CuSi (space group F-43m) by RPA@r2SCAN => energy relative to the Immm structure 681.5 meV/atom
Cu3ZnAl2 (space group P4/mmm) by AM05 (remark: doubtful: it includes the strain energy of another functional's geometry) => energy relative to the Immm structure 12.08 meV/atom
Ti3Mo (space group Cmcm) by DFT-LDA (remark: doubtful: it includes the strain energy of another functional's geometry) => energy relative to the Immm structure 22.79 meV/atom
TaW7 (space group Cmmm) by LAK (remark: doubtful: it includes the strain energy of another functional's geometry) => energy relative to the Immm structure 3.38 meV/atom